DFT results

Hf3ZrCN3 (Pm-3m); HSE06; mean atomic volume: 11.9 A^3/atom
TiNiCuAl (F-43m); PET-OMAD-S (machine-learned potential) (remark: without LO-TO splitting); maximum zone-center phonon frequency (no LO-TO splitting): 305 cm^-1
tetragonal Ag$_2$Cu$_4$La (I4/mmm); GGA-PBEsol; formation enthalpy: -0.07 eV/atom
monoclinic Ac$_4$SeS$_3$Te$_2$ (Cm); HSE06; mean atomic volume: 33.9 A^3/atom
tetragonal Ag$_3$Ni$_2$Rh (P4/mmm), at the lattice parameters of RhNi$_2$Zn$_3$; r²SCAN+rVV10; total magnetic moment per atom: 0.25 μB per atom
tetragonal Ru$_2$HfSb$_2$ (I4/mmm); WC; calculated band gap: 0.00 eV
Al5N2AsSb2 (R3m); LDA (remark: doubtful: it includes the strain energy of another functional's geometry); formation enthalpy: -0.28 eV/atom
tetragonal Al$_3$Fe$_4$ (I4/mmm); v2-sregTM; total magnetic moment per atom: 1.24 μB per atom
monoclinic Al$_2$GaB$_2$N$_5$ (Cm); optB88-vdW (remark: doubtful: it includes the strain energy of another functional's geometry); formation enthalpy: -1.11 eV/atom
triclinic InAlAg$_2$SeS$_3$ (P1); mTASK; harmonic average of the effective mass of holes over crystal directions: 0.957 m0
orthorhombic Ga$_5$As$_4$Sb (Imm2); r²SCAN; lowest optical phonon frequency at Γ (imaginary shown as negative): 57.73 cm^-1
WMoGe2Si2 (Cm); SevenNet-0 (machine-learned potential) (remark: without LO-TO splitting); maximum zone-center phonon frequency (no LO-TO splitting): 313 cm^-1
tetragonal SnTi$_2$AsTe$_2$ (P$\bar{4}$m2); r²SCAN+D3(BJ); unit cell dimension a: 3.916 Å; unit cell dimension c: 8.148 Å; density ρ: 7.238 g/cc; mean distance to the closest neighbouring atom: 2.854 Å; average distance from Sn to its 8 nearest neighbors: 2.812 Å
orthorhombic SnIn$_2$Ca$_3$ (Cmmm); GGA-PBEsol; formation enthalpy: -0.57 eV/atom
trigonal Y$_3$SbBi$_2$ (P$\bar{3}$m1); MACE-MPA-0 (machine-learned potential) (remark: without LO-TO splitting); maximum zone-center phonon frequency (no LO-TO splitting): 157 cm^-1
ScTiMo4 (F-43m), on the lattice of ScHfMo4; GGA-PBEsol; λ$_{ep}$: 0.379; electronic mean free path ℓ at room temperature: 6.030 nm
CsCl-type rhodium aluminide; LDA; mean atomic volume: 12.9 A^3/atom
trigonal TlSiS$_3$ (P$\bar{3}$1m), (0001)-plane biaxial strain: +1.5%, cell clamped out of plane; rVV10; lowest optical phonon frequency at Γ (imaginary shown as negative): 23.74 cm^-1
Ni3C (R-3c), -1% uniaxial strain along [11-20]; GGA-PBEsol; mean atomic volume: 9.5 A^3/atom
orthorhombic vanadium(V) oxide (Pmmn), strained +1.5% in shear between [010] and [100]; GGA-PBEsol; ΔE vs. the undeformed cell: 0.377 meV/atom; shearing stress (τ): 0.636 GPa
tetragonal ZnTa (P4/mmm); GGA-PBEsol; mean atomic volume: 15.5 A^3/atom
Hg3STeSe (Cc); optB86b-vdW (remark: doubtful: it includes the strain energy of another functional's geometry); mixing enthalpy with respect to Cc Hg$_3$SSe$_2$ and Cc Hg$_3$STe$_2$: 1.867 meV/atom
orthorhombic HgCd$_2$MgSe$_4$ (Pmm2); GGA-PBEsol; electron effective mass m*: 0.06 m0
Ruddlesden–Popper Ti$_2$Sr$_3$O$_7$; RS-DDH; calculated band gap: 3.82 eV; vs lab value: band gap = 3.2 eV (layered perovskite)